Simulation summary

When bulk AlAs (F-43m) in which 3.12% of the arsenic sites are occupied by selenium (impurity density 6.8×10²⁰ cm⁻³) (non-SOC calculation, ordered array of neutral impurities, host at its undoped r2SCAN lattice constants) is calculated with LAK on r2SCAN geometries (remark: the same calculation in HSE06 missed its lab check), the Fermi level relative to the valence band maximum is 2.474 eV, the electron Drude effective mass is 0.436 m_0 and the unscreened plasma frequency is 1.47 eV. We ran TASK on r2SCAN geometries on cubic SrTiO<sub>3</sub> (Pm-3m) containing 1.0×10²¹ cm⁻³ substitutional La on Sr sites (6.25% site fraction) (non-SOC calculation, ordered array of neutral impurities, host at its undoped r2SCAN lattice constants) (remark: the same calculation in HSE06 missed its lab check; forms that distort the whole host were lower) and found that its Fermi level relative to the valence band maximum is 2.975 eV, its electron Drude effective mass is 0.773 m_0 and its unscreened plasma frequency is 1.37 eV. When InN:Te (P63mc, [Te] = 2.0×10²¹ cm⁻³, 6.25% of N sites) (non-SOC calculation, ordered array of neutral impurities, host at its undoped r2SCAN lattice constants) is calculated with HSE06 on r2SCAN geometries (remark: this method missed its lab check), the Fermi level relative to the valence band maximum is 2.303 eV, the optical band gap widening is 1.922 eV, the electron Drude effective mass is 0.523 m_0 and the unscreened plasma frequency is 2.30 eV. We ran LAK on r2SCAN geometries on bulk InP (F-43m) in which 3.12% of the indium sites are occupied by hafnium (impurity density 6.1×10²⁰ cm⁻³) (periodically repeated neutral impurity, at the pure host's r2SCAN+rVV10 lattice constants, SOC not included) (remark: the same calculation in HSE06 missed its lab check; the band is ill-defined, so it's taken as rigid; dopant states pin the Fermi level, so the carrier count is an estimate) and found that its Fermi level relative to the valence band maximum is 1.937 eV and its optical band gap widening is 0.351 eV.